Relaxed structures from a DFT study of the aqueous cleavage of the Si-N bond of Si(NHSiH3)2F-NHSiH3 (a cluster model of silicon nitride) by HF with H3PO4; 3 further explicit waters, its parts already together

They can include metastable forms and fragments. Learned potentials proposed many of the starting structures.

An intermediate (2 F, 22 H, 3 N, 7 O, 1 P and 4 Si atoms, singlet), relaxed in B3LYP-D4 in a continuum of water:
39
pbc="F F F"
F 0.595 2.854 -0.352
Si 0.551 1.21 -0.86
N 2.168 0.969 -0.291
Si 3.304 2.237 0.08
N -0.829 0.948 0.378
Si -2.516 0.982 -0.308
N 0.001 1.674 -2.42
Si -0.188 3.28 -3.041
F 0.404 -0.481 -1.262
O -0.656 -2.71 -0.39
P -0.783 -2.828 1.183
O -0.711 -1.482 1.828
O -2.105 -3.619 1.43
O 0.285 -3.847 1.689
O 2.684 -2.959 1.778
O 1.831 -0.452 2.319
O -4.301 -2.453 0.722
H 2.591 0.083 -0.569
H 4.623 1.58 0.266
H 2.948 2.939 1.336
H 3.437 3.247 -0.999
H -0.721 0.04 0.888
H -3.419 0.667 0.818
H -2.577 -0.052 -1.354
H -2.75 2.341 -0.826
H -0.165 0.92 -3.085
H 1.073 4.063 -3.021
H -1.217 4.063 -2.312
H -0.627 3.144 -4.455
H -0.755 1.673 1.104
H -0.238 -1.871 -0.717
H 0.906 -0.778 2.257
H -2.96 -3.144 1.147
H 1.26 -3.512 1.703
H 3.113 -2.992 0.909
H 1.944 0.084 1.504
H 2.511 -1.994 1.955
H -4.286 -2.215 -0.22
H -4.422 -1.609 1.188

An intermediate (2 F, 22 H, 3 N, 7 O, 1 P and 4 Si atoms, singlet), relaxed in B3LYP-D4 in a continuum of water:
39
pbc="F F F"
F 0.102 1.48 -1.794
Si -0.764 0.431 -0.793
N 0.717 -0.845 -1.123
Si 0.733 -1.726 -2.691
N -1.515 -0.94 0.419
Si -2.669 -0.339 1.678
N -2.138 1.513 -0.469
Si -3.516 1.735 -1.471
F -1.582 -0.315 -2.084
O 0.877 -0.295 2.614
P 1.7 -1.561 2.54
O 3.125 -1.265 1.895
O 0.913 -2.44 1.417
O 1.909 -2.353 3.781
O 3.261 0.328 -0.233
O 2.155 2.799 0.324
O 0.168 1.056 0.645
H 1.601 -0.315 -1.026
H 2.047 -2.408 -2.771
H 0.606 -0.763 -3.799
H -0.346 -2.731 -2.678
H -0.801 -1.532 0.871
H -2.733 -1.442 2.671
H -4.003 -0.166 1.078
H -2.149 0.866 2.338
H 4.134 0.34 -0.653
H -3.213 2.16 -2.868
H -4.36 2.799 -0.863
H -4.339 0.501 -1.572
H 3.031 1.267 -0.05
H 0.483 0.473 1.454
H 0.796 -1.537 -0.362
H 1.249 -3.344 1.297
H -2.021 -1.592 -0.194
H 2.082 3.463 -0.381
H -1.935 2.298 0.146
H 2.395 3.293 1.124
H 0.857 1.758 0.482
H 3.141 -0.65 1.104
